Computed values

Task: estimate the r²SCAN+rVV10 result for the reaction HfCp(NMe2)3 → C11H22HfN3* + H* (by C-H scission; HfCp(NMe2)3 = (cyclopentadienyl)tris(dimethylamido)hafnium) at a full inhibitor layer of benzaldehyde (bound by benzaldehyde → C7H5O* + ½ H2; 2.0 per nm²) on pristine W(110) (slab cell with a surface area of 1.48 nm²) (remark: an unconfirmed saddle).
Answer: dTS(C–H), reacting atoms 1.78 angstrom, dTS(H–W), reacting atoms 1.93 angstrom and dTS(C–W), reacting atoms 3.30 angstrom

Q: What does r²SCAN+rVV10 give for the reaction Ru(EtCp)2 → C14H17Ru* + H* (by C-H scission; Ru(EtCp)2 = bis(ethylcyclopentadienyl)ruthenium) at a full inhibitor layer of diethyl sulfide (bound by Et2S → C2H5S* + C2H5*; 2.5 per nm²) on pristine Ru(0001) (slab cell with a surface area of 1.57 nm²) (remark: an unconfirmed saddle; the inhibitors move aside, over an unknown barrier)?
A: The dTS(C–H), reacting atoms is 1.59 angstrom, the dTS(H–Ru), reacting atoms is 1.72 angstrom and the dTS(C–Ru), reacting atoms is 2.15 angstrom.